Computed values

compound & symmetry & method & E_f [eV/atom] \\
\hline
Hf₂V₄Al₃C₃ & No. 15 & r2SCAN & -0.70 \\
Y₅Co₂Al & No. 140 & r2SCAN & -0.15 \\
HoAlGe & No. 63 & r2SCAN & -0.73 \\
Fr2RaAm2O7 & I4/mmm & r2SCAN & -2.48 \\
Sr₃Cu₄Zn₄ & No. 71 & r2SCAN & -0.14 \\
Ta₂MnCo₉ & No. 123 & r2SCAN & -0.02 \\
NiVSe₂ & No. 14 & r2SCAN+rVV10 & -0.64 \\
CaZnSbH & No. 156 & r2SCAN & -0.65 \\
ScNiRhZn & No. 216 & r2SCAN & -0.61 \\
Ag₁₂Ga₆Al & No. 148 & r2SCAN & 0.03 \\
HoFeGe₂ & No. 11 & r2SCAN & -0.46 \\
ZrSnTe & No. 139 & r2SCAN & -0.69 \\
V₅Fe₆Zn & No. 71 & r2SCAN & -0.04 \\
Cs₂Ac₂NpSe₆ & No. 12 & r2SCAN+rVV10 & -1.94 \\
Zr₂Ta₄In₃C₃ & No. 15 & r2SCAN & -0.62 \\
CuFeIrO₆ & No. 15 & r2SCAN+U & -0.88 \\
Y₄PtGe₈ & No. 25 & r2SCAN & -0.71 \\
W₂MnNi₉ & No. 123 & r2SCAN & -0.02 \\
La2Pd3Ga4Ge & P-4m2 & r2SCAN & -0.81 \\
CsTl₂NbO₄ & No. 31 & r2SCAN+rVV10 & -1.92 \\
sodium copper trifluoride & No. 14 & r2SCAN & -2.31 \\
Ba₄CaSb₃O₁₂ & No. 229 & r2SCAN & -2.46 \\
CaLa₂Ni₂ & No. 127 & r2SCAN & -0.14 \\
CaPd12Sn3 & P4/mmm & r2SCAN & -0.50 \\
YScSe₃ & No. 146 & r2SCAN+rVV10 & -2.05 \\
CuAl5Te8 & C2 & r2SCAN+rVV10 & -0.49 \\
Li3VCl6 & C2 & r2SCAN+U & -1.83 \\
Cs₅SbSe₄Cl₂ & No. 38 & r2SCAN+rVV10 & -1.43 \\
TlNiCoCl₆ & No. 149 & r2SCAN+U+rVV10 & -0.89 \\
Sc₄GeSiN₂ & No. 187 & r2SCAN & -1.39 \\
Ca₂HgO₂Cl₂ & No. 12 & r2SCAN & -2.31 \\
Hf₃ZrSb₂P₂ & No. 156 & r2SCAN & -1.15 \\